HgSCN (C2/m) was studied in r²SCAN+D4, where its minimum optical phonon frequency at q = 0 equals 37 cm^-1 and its maximum zone-center phonon frequency with LO-TO splitting equals 2162 cm^-1. Within r²SCAN+D4, YOF (P-3m1) is found to have a minimum optical phonon frequency at q = 0 of 51 cm^-1, a maximum zone-center phonon frequency with LO-TO splitting of 617 cm^-1 and a smallest principal static dielectric constant of 8.09. Sr(ClO2)2 (C2/m) was studied in r²SCAN+rVV10, where its minimum optical phonon frequency at q = 0 equals 69 cm^-1 and its maximum zone-center phonon frequency with LO-TO splitting equals 902 cm^-1. HgZnTe2 (R3m) was studied in r²SCAN+rVV10, where its minimum optical phonon frequency at q = 0 equals 26 cm^-1 and its highest phonon frequency equals 190 cm^-1. Ba4H4ICl3 (P4mm) was studied in r²SCAN+rVV10, where its minimum optical phonon frequency at q = 0 equals 31 cm^-1 and its average frequency of the IR-active modes equals 113 cm^-1. Within PBEsol, LaPt<sub>2</sub>CdIn (I-4m2) is found to have a minimum optical phonon frequency at q = 0 of 57 cm^-1, a highest Γ-point phonon frequency without LO–TO splitting of 165 cm^-1 and a frequency of La vibrating in phase with its periodic images of 74 cm^-1. Within r²SCAN+rVV10, NaBePO₄ (P2₁/c) is found to have a minimum optical phonon frequency at q = 0 of 99 cm^-1 and a maximum zone-center phonon frequency with LO-TO splitting of 1223 cm^-1. Within r²SCAN+rVV10, Ba2ScPaO6 (Fm-3m) is found to have a minimum optical phonon frequency at q = 0 of -106 cm^-1 and a maximum zone-center phonon frequency with LO-TO splitting of 787 cm^-1. Within r²SCAN+rVV10, ZnBeBr<sub>7</sub>Cl (C2/c) is found to have a minimum optical phonon frequency at q = 0 of 5 cm^-1 and a maximum zone-center phonon frequency with LO-TO splitting of 607 cm^-1. Au<sub>2</sub>BrF (Cmm2) was studied in r²SCAN+rVV10, where its minimum optical phonon frequency at q = 0 equals 61 cm^-1 and its maximum zone-center phonon frequency with LO-TO splitting equals 411 cm^-1. Within r²SCAN, Sn<sub>12</sub>As<sub>2</sub>P<sub>7</sub> (P3m1) is found to have a minimum optical phonon frequency at q = 0 of 17 cm^-1 and a highest Γ-point phonon frequency without LO–TO splitting of 235 cm^-1. MoH<sub>2</sub> (P6<sub>3</sub>mc) was studied in PBE, where its minimum optical phonon frequency at q = 0 equals 172 cm^-1, its highest Γ-point phonon frequency without LO–TO splitting equals 1452 cm^-1 and its hydrogen vibration frequency with the remaining atoms frozen equals 1159 cm^-1. Within r²SCAN+rVV10, RbLiCl2 (P4/nmm) is found to have a minimum optical phonon frequency at q = 0 of 42 cm^-1, a maximum zone-center phonon frequency with LO-TO splitting of 431 cm^-1 and an average frequency of the IR-active modes of 108 cm^-1. NaI (F-43m) was studied in r²SCAN+rVV10, where its minimum optical phonon frequency at q = 0 equals 151 cm^-1, its maximum zone-center phonon frequency with LO-TO splitting equals 186 cm^-1 and its average frequency of the IR-active modes equals 151 cm^-1. Within r²SCAN+rVV10, LiTlSe2 (I-4m2) is found to have a minimum optical phonon frequency at q = 0 of 12 cm^-1 and a maximum zone-center phonon frequency with LO-TO splitting of 346 cm^-1. PdTeIBr (P-1) was studied in r²SCAN+rVV10, where its minimum optical phonon frequency at q = 0 equals 50 cm^-1, its maximum zone-center phonon frequency with LO-TO splitting equals 211 cm^-1 and its average frequency of the IR-active modes equals 59 cm^-1.